Simulation summary

Ta3Ru2 in Cmmm; DFT-r2SCAN; magnetic moment 0.00 μ_B/atom
Lu2Y in P6/mmm, hexagonal; DFT-r2SCAN; bulk modulus B 43 GPa
HfTa2Cu in P4/nmm, tetragonal; DFT-r2SCAN; magnetic moment 0.00 μ_B/atom
K3NaLi2P18 in P1, triclinic, temperature: 300; Boltzmann equation in r2SCAN; r2SCAN BTE mode-averaged phonon linewidth normalized by frequency at room temperature 8.46 %
Cs2ZnTiO4 in P21; DFT-r2SCAN; volume per atom 19.0 Å³/atom
Mg2MnAu3Sb3 in P21/c, monoclinic; DFT-r2SCAN; magnetic moment 0.00 μ_B/atom
PtSbSe (100) surface in P213, cubic; DFT (LDA); E_vac − E_F 4.90 eV
rock-salt LiH; r2SCAN+rVV10, without spin-orbit coupling, at 300 K; electron DOS mass 1.04 mₑ; valence-band DOS effective mass 2.96 mₑ
ZnTe2 in Pa-3, cubic; DFT-r2SCAN; formation energy -0.22 eV per atom
GaI in Cmcm; rev-vdW-DF2; magnetic moment 0.00 μ_B/atom
Be3SiAs2Te2 in P-4m2, tetragonal; DFT-HSE06; calculated E_g 1.23 eV
Ni4TaNb3Sb4O24 in P1, triclinic; r2SCAN+U; shear elastic modulus 79 GPa; modulus of elasticity in tension 205 GPa
Cu2CdTiTe4 in P-42m, tetragonal; r2SCANh; magnetic moment 0.00 μ_B/atom
In6WO12 in R-3, rhombohedral; DFT-r2SCAN; formation energy -1.65 eV per atom
CdTiO3 in R3c, rhombohedral; DFT-r2SCAN; shear elastic modulus 67 GPa; modulus of elasticity in tension 176 GPa; vs experimental value: CdTiO3 (perovskite, Pnma): shear modulus 98 GPa (isotropic aggregate)
Be2(BO3)(OH)·H2O in P1, triclinic; DFT-HSE06; calculated E_g 7.43 eV
Cs2SnGeTe4 in P21/c, monoclinic; r2SCAN+rVV10; volume per atom 40.3 Å³/atom
Al2GeTe in I-42d, tetragonal; r2SCANh; calculated minimum vertical gap between the valence and conduction bands 1.77 eV; calculated band gap including spin-orbit coupling 1.62 eV; density 3.97 g/cm^3; energy relative to competing phases -10 meV atom⁻¹
Be3P2 in P42/mcm, tetragonal; DFT-r2SCAN; magnetic moment 0.00 μ_B/atom
4H-GaN in P63mc; DFT-r2SCAN; density 6.09 g/cm^3; energy relative to competing phases -621 meV atom⁻¹; E_coh 4.44 eV per atom; vs experimental value: GaN (hexagonal, P63mc): density 6.1 g/cm³ (293 K); GaN (wurtzite, P63mc): cohesive energy 4.53 eV per atom
BaMgTaN3 in Cmcm, orthorhombic; DFT-r2SCAN; formation energy -1.32 eV per atom
Ni2GaGe in Pmm2; DFT-r2SCAN; density 7.80 g/cm^3; energy relative to competing phases -7 meV atom⁻¹; E_coh 4.33 eV per atom; D(E_F) 0.50 per eV per atom
Ba3Cr2O8 in C2/c, monoclinic; r2SCAN+U (remark: the magnetic order is undecided); maximum local magnetic moment 0.77 Bohr magnetons; magnetisation μ_0M 0.00 T; magnetic energy difference ΔE = E_other − E_FM (lowest-energy other order) -1 meV per magnetic atom
BaAg4Al in P-6m2, hexagonal; DFT-r2SCAN; shear elastic modulus 20 GPa; modulus of elasticity in tension 55 GPa
KBiO3 in Cmcm, orthorhombic; DFT-HSE06; volume per atom 15.2 Å³/atom
Pd2Cu11Zn7 in Pmmm, orthorhombic; DFT-r2SCAN; calculated E_g 0.00 eV
Cu2ZnSiTe4 in I-42m, tetragonal; HSE06+D3; magnetic moment 0.00 μ_B/atom
PrAuAl in Pnma; DFT-r2SCAN; 300 K resistivity of 8-nm-wide square nanowires calculated with the r²SCAN functional 85.2 micro-ohm cm
Ti6PtPb in Pmna; DFT-r2SCAN (remark: the magnetic order is undecided); maximum local magnetic moment 0.39 Bohr magnetons; magnetisation μ_0M 0.00 T; magnitude of the spin polarization at the Fermi level 0.00 %; magnetic energy difference ΔE = E_other − E_FM (lowest-energy other order) -3.8 meV per magnetic atom
Hf2RhIrBi2 in P-4m2, tetragonal; r2SCAN+rVV10; formation energy -0.72 eV per atom
VGe2 in P6222, hexagonal; DFT-r2SCAN; volume per atom 14.5 Å³/atom
ZrW2O8 in P213, cubic; G0W0 from r2SCAN (with r2SCAN's spin-orbit coupling added); calculated direct bandgap E_g,dir (G0W0 with SOC) 6.04 eV; calculated energy difference between the lowest direct and fundamental quasiparticle gaps (G₀W₀ including spin–orbit coupling) 0.08 eV